GGA-PBEsol predicts that Be [P6₃/mmc] has an electronic DOS in a window of about ±0.2 eV centered on the Fermi energy of 0.059 states/eV per atom, an isotropically averaged Drude plasma energy of 5.652 eV, a bare in-plane plasma frequency ωp,ab of 6.045 eV, a Drude plasma frequency for light polarized along c of 4.771 eV, a ⟨ρλ⟩ (orientational average) of 19.43 10⁻¹⁶ Ω m² and an in-plane ρλ product of 17.45 10⁻¹⁶ Ω m². GGA-PBE gives CSi₃ [P-4m2] an electronic DOS in a window of about ±0.2 eV centered on the Fermi energy of 0.120 states/eV per atom. GGA-PBEsol predicts that fluorite-type ScH₂ has an electronic DOS in a window of about ±0.2 eV centered on the Fermi energy of 0.234 states/eV per atom, a mean Fermi speed of 5.661 10⁵ m/s, a shear modulus (VRH average) of 66.71 GPa, a Hill-averaged Young's modulus of 164.6 GPa, a c11 of 167.9 GPa and a c12 of 70.76 GPa. GGA-PBEsol gives RuAl [Pm-3m] (keeping the RuSi lattice) an electronic DOS in a window of about ±0.2 eV centered on the Fermi energy of 0.707 states/eV per atom, a mean Fermi speed of 6.134 10⁵ m/s, an isotropically averaged Drude plasma energy of 8.308 eV and a ⟨ρλ⟩ (orientational average) of 5.322 10⁻¹⁶ Ω m². GGA-PBE predicts that Ag [Fm-3m] (at 1.5 GPa) (remark: doubtful) has an electronic DOS in a window of about ±0.2 eV centered on the Fermi energy of 0.261 states/eV per atom. r²SCAN gives B2 ZrRu [Pm-3m] an electronic DOS in a window of about ±0.2 eV centered on the Fermi energy of 0.254 states/eV per atom, a mean Fermi speed of 6.778 10⁵ m/s, an isotropically averaged Drude plasma energy of 4.767 eV and a ⟨ρλ⟩ (orientational average) of 17.52 10⁻¹⁶ Ω m². WC gives A15 Nb₃Sb (at a pressure of 3 GPa) (remark: doubtful) an electronic DOS in a window of about ±0.2 eV centered on the Fermi energy of 0.465 states/eV per atom. PBE+D3(BJ) predicts that BaSi [Cmcm] (on the lattice of SrSi) (remark: doubtful) has an electronic DOS in a window of about ±0.2 eV centered on the Fermi energy of 0.239 states/eV per atom. GGA-PBEsol gives NiCuGa [P3m1] (on the lattice of NiCuAl) an electronic DOS in a window of about ±0.2 eV centered on the Fermi energy of 0.560 states/eV per atom, a mean Fermi speed of 4.791 10⁵ m/s, an isotropically averaged Drude plasma energy of 5.926 eV, a bare in-plane plasma frequency ωp,ab of 5.584 eV, a Drude plasma frequency for light polarized along c of 6.558 eV and a ⟨ρλ⟩ (orientational average) of 8.436 10⁻¹⁶ Ω m². GGA-PBE gives In₂BAs₃ [I-4m2] (remark: doubtful) an electronic DOS in a window of about ±0.2 eV centered on the Fermi energy of 0.062 states/eV per atom. GGA-PBEsol predicts that cubic Mg₂Sn ((001) biaxial strain, ε = +3%) has an electronic DOS in a window of about ±0.2 eV centered on the Fermi energy of 0.108 states/eV per atom, a strain-induced change in total energy of 10.99 meV per atom and a half-trace of the in-plane stress tensor (compression negative) of 2.169 GPa. r²SCAN predicts that SnAs [Fm-3m] (keeping the SnTe lattice) has an electronic DOS in a window of about ±0.2 eV centered on the Fermi energy of 0.499 states/eV per atom and a mean Fermi speed of 10.85 10⁵ m/s.